Computed values

Q: What does PET-OMAD-S (machine-learned potential) give for Mo₄Se₃ (space group #166)?
A: The V/N is 16 Å^3/atom.